First-principles data

Calculations on tetragonal P4O4Te2 (space group I-4, tetragonal) with r2SCAN+rVV10 yield a ΔH_f of -0.89 eV atom⁻¹.